When the reaction Ru(cymene)(chd)* → Ru(chd)* + cymene* on Ru(10-15) (chd: 1,3-cyclohexadiene, cymene: p-cymene) is calculated with harmonic transition-state theory on RPBE//rev-vdW-DF2 (remark: the barrier may be far too high, as the path may not begin at the reactant's lowest pose), the log10 k_fwd (s⁻¹) at 200 °C is -0.7, the log10 k_fwd (s⁻¹) at 300 °C is 1.6, the log10 k_fwd (s⁻¹) at 400 °C is 3.3, the log10 of the reverse rate coefficient in s⁻¹ per surface site at 300 °C, for unit coverages of the reacting species is -5.9 and the log10 of the fraction of gas-phase collisions with the surface that lead to reaction at 300 °C is 0.0.
When the elementary step *Al(CH₃)₃ + *MoOCl₃ → *Al(CH₃)₃Cl + *MoOCl₂ on the Mo(110) surface is calculated with harmonic transition-state theory on RPBE//rev-vdW-DF2 (remark: only an estimate, as no saddle converged), the log10 of the forward rate constant in site⁻¹ s⁻¹ at 200 °C and unit coverages is 0.8, the log10 of the forward rate constant in site⁻¹ s⁻¹ at 300 °C and unit coverages is 3.1 and the log10 of the forward rate constant in site⁻¹ s⁻¹ at 400 °C and unit coverages is 4.6.
When the reaction CH2CHCHCO* + O* → CHCHCHCO* + OH* on Rh(111) is calculated with harmonic transition-state theory on optB88-vdW//rev-vdW-DF2 (remark: the same calculation in rev-vdW-DF2 missed its lab check on barriers), the log10 of the forward rate constant in site⁻¹ s⁻¹ at 200 °C and unit coverages is -3.2, the log10 of the forward rate constant in site⁻¹ s⁻¹ at 300 °C and unit coverages is -0.3, the log10 of the forward rate constant in site⁻¹ s⁻¹ at 400 °C and unit coverages is 1.7 and the log10 of the reverse rate coefficient in s⁻¹ per surface site at 300 °C, for unit coverages of the reacting species is 2.6.